Bi3MnO7 (space group No. 6) by HSE06 => electronic permittivity 7.02, refractive index 2.65, birefringence 0.091, reflectance below the gap 0.204, electronic polarisability 24.3 Å³ per formula unit
SrYF5 (space group No. 15) by r2SCAN => static permittivity 16.1
FeMo2S4 (space group No. 15) by r²SCAN and HSE06 => electronic permittivity 14.0, ionic permittivity 4.13, refractive index 3.74, birefringence 1.120, reflectance below the gap 0.335, electronic polarisability 22.4 Å³ per formula unit
Ga2CrSbO8 (space group No. 65), at 300 K by r²SCAN+U => lattice thermal conductivity within one 100 nm grain (a) 9.7 W/(m K), lattice thermal conductivity within one 100 nm grain (b) 5.9 W/(m K), lattice thermal conductivity within one 100 nm grain (c) 10 W/(m K)
La3Ga4Cl (space group No. 140) by r2SCAN => phonon-limited resistivity at 300 K 52.0 μΩ cm
CdZn4Te4S (space group No. 44), hole carriers by HSE06 with spin–orbit coupling => Seebeck coefficient at 900 K (doping 1e+18 per cm³) 592 μV/K, Seebeck coefficient at 900 K (doping 1e+19 per cm³) 395 μV/K, Seebeck coefficient at 900 K (doping 1e+20 per cm³) 211 μV/K, Seebeck coefficient at 900 K (doping 1e+21 per cm³) 82 μV/K
AgFe(SeO4)2 (space group No. 12) by r²SCAN+U and HSE06 => highest polar longitudinal frequency 959 cm-1
Mg2Te3O8 (space group No. 15) by r2SCAN => mean on site force constant (Mg) 153 N/m, mean on site force constant (Te) 454 N/m, mean on site force constant (O) 219 N/m
BiGa2Se4 (space group No. 126) by r²SCAN and r²SCAN+rVV10 => static permittivity 16.1
Ba3ZnSi2 (space group No. 14) by r2SCAN => static permittivity 23.1
KNiAsO4 (space group No. 148) by r²SCAN+U => rms displacement at 298 K (O, c) 0.093 Å, rms displacement at 298 K (O, perpendicular to c) 0.092 Å
CoGa4Al (space group No. 140) by r2SCAN => phonon energy below which half of the resistivity at 77 K lies 10 meV